Calculated properties

binary-encounter-Bethe (BEB) theory on G0W0 levels//ωB97X-D3(BJ) predicts that gaseous Ni(dmamp)2 (name: bis(1-dimethylamino-2-methyl-2-propoxo)nickel) (remark: not checked against measurements) has a peak total electron-impact ionization cross section of 48.5 Å² and an electron energy at the peak of the ionization cross section of 80 eV.
binary-encounter-Bethe (BEB) theory on G0W0 levels//ωB97X-D3(BJ) predicts that gaseous LaH3 (name: lanthanum trihydride) (remark: not checked against measurements) has a peak total electron-impact ionization cross section of 8.70 Å² and an electron energy at the peak of the ionization cross section of 52 eV.
binary-encounter-Bethe (BEB) theory on Hartree-Fock orbitals with an ωB97M-V threshold predicts that gaseous SnCl2(NH3) (name: amminedichlorotin) (remark: this method missed its lab check) has a peak total electron-impact ionization cross section of 13.5 Å².
binary-encounter-Bethe (BEB) theory on Hartree-Fock orbitals with an ωB97M-V threshold gives gaseous BCl2(NSi2H6) (name: dichloro(disilylamino)borane) (remark: this method missed its lab check) a peak total electron-impact ionization cross section of 16.9 Å².
binary-encounter-Bethe (BEB) theory on Hartree-Fock orbitals with an ωB97M-V threshold gives gaseous PbOF (name: fluorooxolead) (remark: this method missed its lab check; too low, as an outer core shell is left out) a peak total electron-impact ionization cross section of 5.64 Å².
binary-encounter-Bethe (BEB) theory on Hartree-Fock orbitals with an ωB97M-V threshold predicts that gaseous In(NCO)3 (name: tris(isocyanato)indium) (remark: this method missed its lab check) has a peak total electron-impact ionization cross section of 14.9 Å².
binary-encounter-Bethe (BEB) theory on G0W0 levels//ωB97X-D3(BJ) gives gaseous Co(SiH3)(CO) (name: carbonyl(silyl)cobalt) (remark: not checked against measurements) a peak total electron-impact ionization cross section of 11.8 Å² and an electron energy at the peak of the ionization cross section of 78 eV.
binary-encounter-Bethe (BEB) theory on G0W0 levels//ωB97X-D3(BJ) gives gaseous Ir(iPr-amd) (name: (N,N'-diisopropylacetamidinato)iridium) (remark: not checked against measurements) a peak total electron-impact ionization cross section of 39.1 Å² and an electron energy at the peak of the ionization cross section of 68 eV.